Computed values

Within DFT-PBEsol, InGa4AsBi4 in R3m, #160 is found to have an elastic modulus C33 of 80.06 GPa, an elastic modulus C44 of 17.48 GPa, a polycrystalline Poisson's ratio ν (Hill average) of 0.306, a longitudinal sound velocity v_l (polycrystalline) of 3.128 km/s, a transverse acoustic velocity v_T in polycrystalline form of 1.654 km/s and a θ_D from elastic constants of 175.1 K. Within MACE-MPA-0 (machine-learned potential), Mg2Sb2O7 in C2/m is found to have an atomic volume of 14.1 Å^3/atom. Within DFT (LDA), SnPbSi4C2Ge4 in Cm, #8 is found to have a density of states within about 0.4 eV of the Fermi energy of 0.053 states/eV per atom and an enthalpy of mixing ΔH_mix from the P3m1 end members SnSi2CGe2 and PbSi2CGe2 of -1.185 meV/atom. Within DFT-PBEsol, Sc2GaN3 in I4/mmm, #139 (biaxially strained by +1% in the (001) plane) is found to have an atomic volume of 10.8 Å^3/atom. Within r²SCAN-L, PdAgZn in I4mm, #107 is found to have a calculated band gap of 0.00 eV. Be in P63/mmc was studied in DFT-HSE06, where its density of states within about 0.4 eV of the Fermi energy equals 0.051 states/eV per atom. Within WC, Ca2TeF2 in I4/mmm, #139 (same cell size and shape as Sr2TeF2) is found to have a calculated band gap of 1.50 eV. NbCo in Pmma was studied in PBEsol+SOC, where its density of states within about 0.4 eV of the Fermi energy equals 1.126 states/eV per atom. Within rVV10, CdSn2I6 in C2/m (+1% uniaxial strain along [100], other dimensions held) is found to have an energy difference ΔE with respect to the unstrained lattice of 0.281 meV/atom and a uniaxial normal stress (compression negative) of 0.223 GPa. YPt2B2C (yttrium platinum borocarbide) in I4/mmm, #139 was studied in DFT-PBEsol, where its lowest optical phonon frequency at Γ (imaginary shown as negative) equals 64.26 cm⁻¹, its ρ_ab (phonon-limited, 300 K) equals 47.06 micro-ohm cm, its phonon resistivity ρ_ph parallel to c at room temperature equals 42.45 micro-ohm cm, its electron-phonon coupling parameter equals 1.345 and its average distance an electron travels between collisions at room temperature equals 3.373 nm. Within DFT-PBEsol, BeZnGe2As4 in I-4, #82 (+0.5% uniaxial strain parallel to [110]) is found to have an atomic volume of 21.0 Å^3/atom. When LiH3O2 (C2/m) is measured, the formation enthalpy is -788 kJ/mol. LiH3O2 in C2/m, #12 was studied in rVV10, where its enthalpy of formation equals -1.38 eV atom⁻¹. Within DFT-r2SCAN, GaAl4N5 in I4/m, #87 (+1% uniaxial strain parallel to [001]) is found to have a lowest optical phonon frequency at Γ (imaginary shown as negative) of 254.7 cm⁻¹, a direction-averaged lattice contribution to the thermal conductivity at room temperature of 28.07 W/(m·K), a 300 K lattice thermal conductivity (LTC) transverse to the c axis of 28.77 W/(m·K), a lattice thermal conductivity in the c direction at room temperature of 26.67 W/(m·K) and a lattice thermal conductivity (κ_xx + κ_yy + κ_zz)/3 at room temperature with one isotope per element of 28.25 W/(m·K). HfZrSn2O8 in C2, #5 was studied in DFT-PBEsol, where its incompressibility equals 201 GPa. Hf2RuCu in Fm-3m, #225 was studied in DFT-HSE06, where its enthalpy of formation equals -0.48 eV atom⁻¹. Experiment gives KNbO3 (orthorhombic, Amm2) a thermal conductivity of 4 W/(m K). KNbO3 (potassium niobate) in R-3, #148 was studied in PET-OMat-S (machine-learned potential), where its direction-averaged lattice contribution to the thermal conductivity at room temperature equals 3.227 W/(m·K), its 300 K lattice thermal conductivity (LTC) transverse to the c axis equals 3.938 W/(m·K), its lattice thermal conductivity in the c direction at room temperature equals 1.804 W/(m·K) and its lattice thermal conductivity (κ_xx + κ_yy + κ_zz)/3 at room temperature with one isotope per element equals 3.232 W/(m·K).